Calculated properties

amorphous SiO2 with 4.1 OH/nm², methanethiol adsorbed, surface cell area 1.45 nm² / transition-state theory on r²SCAN+rVV10 (remark: not checked against measurements; one patch of a glass that a learned potential made; the slab has a lower form) / Arrhenius activation energy of molecular desorption at 250 °C 0.56 eV / log₁₀ of the Arrhenius prefactor for desorption of the intact molecule, in s⁻¹, at 250 °C 15.5 / 150 °C rate constant for desorption as the intact molecule, as log10(k/s⁻¹) 8.9 / 250 °C rate constant for desorption as the intact molecule, as log10(k/s⁻¹) 10.2 / 350 °C rate constant for desorption as the intact molecule, as log10(k/s⁻¹) 11.0 / 450 °C rate constant for desorption as the intact molecule, as log10(k/s⁻¹) 11.6
Ir(111) clean surface, reaction RuCp2 → Ru(C5H5)* + C5H5* (dissociative adsorption), 1.02 nm² supercell / rev-vdW-DF2//r²SCAN+rVV10 (remark: not checked against measurements; crowded by its periodic images) / reaction energy with the separated reactants as the zero of energy, to the product -2.62 eV